a (10-11)-oriented Co1 Pt4 surface (R-3m, no. 166) (4.7 Å thick film) was studied in DFT-PBEsol, where its work function φ equals 5.7 eV. Within optB88-vdW, a (110) film of RuIr8 (about 12 Å thick ({100} on the underlying cubic axes), with Au for the outermost Ir) is found to have a work function φ of 5.3 eV.